{"formula": "amorphous HfO2 with 6.7 OH per nm²", "case": "reaction [C3H7O]* + HfCl4 → Cl* + [C3H7O]HfCl3 at a full inhibitor layer of isopropanol (bound by iPrOH + OH* → C3H7O* + H2O; 5.0 per nm²), 1.19 nm² cell", "xc": "r²SCAN+rVV10", "remark": "not checked against measurements; one patch of a glass that a learned potential made; other bonds change too", "reaction energy (from the separated reactants to the adsorbed products) [eV]": -0.60, "reaction energy (from the separated reactants to the separated products) [eV]": 0.14}